M05-2X run on GeMgO₆Sc₂ (P-3m1), (0001) in-plane biaxial strain of -0.8% finished: calculated min. direct gap = 4.180 eV
GW (G0W0@r2SCAN) run on MgCdO2 (R3m), at 2 GPa finished: calculated min. direct gap = 2.263 eV
revPBE0+SOC run on Ge₇STe₆ (R-3m) finished: calculated min. direct gap = 0.838 eV
RS-DDH run on CaInP (P3m1) finished: calculated min. direct gap = 1.401 eV
PBEsol0 run on AlAsSiS (P3m1) finished: calculated min. direct gap = 3.301 eV
DFT-PBEsol run on Ga₂MgN₄Si (Pmm2) finished: calculated min. direct gap = 1.530 eV
SOGGA run on Ge₅Si (I-4m2), (001) in-plane biaxial strain of +0.8% finished: calculated min. direct gap = 0.318 eV
GAM run on TiAs2O6F2 (P-3m1), on the lattice of HfAs2O6F2 finished: calculated min. direct gap = 2.225 eV